Calculated properties

* ScCu6O8 in Fm-3m, neutral Cu self-interstitial (Cu_i), 60-atom host supercell: DFT (LDA) DOS within ~0.4 eV of E_F 0.433 states/eV per atom
* Ni6Ga8Al in R-3: hybrid DFT (HSE06) DOS within ~0.4 eV of E_F 0.222 states/eV per atom
* Zr6AuBi2 in P31m, Nb atom occupying a Zr lattice site (NbZr) (11-fold site), 1-in-18 replacement: DFT (PBEsol) DOS within ~0.4 eV of E_F 0.720 states/eV per atom
* Pb2CdI6 in P-31m, freestanding sheet, number of layers: 2: PBEsol+D3(BJ) computed E_gap 2.4 eV